{"formula": "Ca3As2P", "sg": "P-62m, No. 189", "xc": "r²SCAN", "formation energy from the elements [eV per atom]": -1.29}
{"formula": "Tl2HgSnS4", "sg": "I-42m", "xc": "r²SCAN", "formation energy from the elements [eV per atom]": -0.43}
{"formula": "SrZrN2 (strontium zirconium nitride)", "sg": "R-3m, No. 166", "xc": "r²SCAN", "formation energy from the elements [eV per atom]": -1.56}
{"formula": "CrTe5 (chromium telluride)", "sg": "P2/m, No. 10", "xc": "r²SCAN", "formation energy from the elements [eV per atom]": -0.13}
{"formula": "YTaGe (yttrium tantalum germanide)", "sg": "P4/nmm, No. 129", "xc": "r²SCAN", "formation energy from the elements [eV per atom]": -0.70}
{"formula": "Mn2NiPtSb2", "sg": "R3m", "xc": "r²SCAN", "formation energy from the elements [eV per atom]": -0.48}
{"formula": "Zr4Co4Si7 (zirconium cobalt silicide)", "sg": "I4/mmm, No. 139", "xc": "r²SCAN", "formation energy from the elements [eV per atom]": -0.77}
{"formula": "Sc2TiN3 (scandium titanium nitride)", "sg": "P-3m1, No. 164", "xc": "r²SCAN", "formation energy from the elements [eV per atom]": -2.10}